Calculated properties

hydroxylated ($\bar{1}$11) surface of monoclinic ZrO$_{2}$ with 4.5 bridging OH groups per nm², band of the bend of OH bonded to two Zr (the 4th highest in wavenumber of 4 such; one mode per cell) at the reacting site after the step O-H* + MoO2Cl2 → O-MoO2Cl* + HCl, cell area 1.3 nm²
functional: rev-vdW-DF2
remark: such values missed their lab check in r2SCAN+rVV10; the product may have lower forms
harmonic vibrational wavenumber ν̃: 583 1/cm

bare Mo(110), MoCl5 adsorbed on a full inhibitor layer of ethanethiol (bound by EtSH → C2H5S* + ½ H2; 5.9 per nm²), less one molecule per cell,, 1.54 nm² cell
functional: r2SCAN+rVV10
remark: the inhibitors move aside, over an unknown barrier
minimum Cl(molecule)–Mo(surface) distance: 2.41 angstrom
d$_{min}$(Mo_molecule–S_inhibitor): 2.47 angstrom
precursor Mo height above the top non-hydrogen atom of the undisturbed layer: -1.9 angstrom
net Bader charge of the adsorbed molecule: -1.71 e

β-Ga2O3 (C2/m), B on Ga's site next to a vacancy of Ga, in the lowest form on its migration path
functional: GGA-PBEsol
remark: a rival form or path lies close; not checked against measurements
lowest principal value of the force dipole tensor at defect charge q = -3, Fermi level at the top of the valence band (positive when it dilates the crystal): -6.7 eV
intermediate principal double-force moment of the defect (elastic dipole, positive = expansive), charge -3, Fermi level at the top of the valence band: 0.1 eV
highest elastic dipole principal value for the defect with charge -3, Fermi level at the top of the valence band (expansion positive): 9.3 eV

alpha-quartz SiO2 (P3221), F on O's site next to Ge on Si's site, charge 0, spin 1/2, about C1 symmetry, nucleus: O with 2 Si at 1.62 Å, 3.24 Å from the atom with the most spin
functional: HSE
local p-channel spin population (PAW-sphere projection): 0.008 electrons

gas-phase dissociative ionization e⁻ + HfEtCl → HfCl + C2H5⁺ + 2 e⁻
functional: PBE0-D3(BJ)//ωB97X-D3(BJ)
remark: not checked against measurements; the spin-orbit correction may lower a closed shell slightly too much
thermochemical threshold at 0 K: 11.02 eV

β-Si$_{3}$N$_{4}$, Si–Ge defect pair (Si$_{\mathrm{N}}$–Ge$_{\mathrm{Si}}$), charge +3, Cs symmetry, local vibrational mode: the 2nd highest of 4, mostly of atoms other than the defect's Si, in a phonon gap
functional: HSE06 at r2SCAN's lattice
remark: its lab check passed, but had no case like this
ω$_{harm}$: 797 1/cm

free-standing (011) slab of polar orthorhombic (Pca21) Hf$_{0.5}$Zr$_{0.5}$O$_{2}$ with 8 cation layers, 1 H$_{2}$O adsorbed per side and 1 H⁺ moved to the negative side from the positive side for every 37 Å², alternately stacked Hf and Zr planes, polar direction parallel to c
functional: r2SCAN on r2SCAN+rVV10 geometries
remark: not checked against measurements; sensitive to the arrangement of H
electron potential energy in vacuum outside the positive polar surface minus that outside the negative one: 0.26 eV

AlH$_{2}$(CH$_{3}$) on Al/Ir-terminated IrAl(110)
functional: detailed balance with unit sticking on rev-vdW-DF2
remark: this method missed its lab check on binding energies; a bond is so stretched that an adsorbate may be little more than its pieces
log10 of the desorption rate constant in s⁻¹ at 200 °C: -23.0
log10 of the desorption rate constant in s⁻¹ at 300 °C: -16.1
log10 of the desorption rate constant in s⁻¹ at 400 °C: -11.3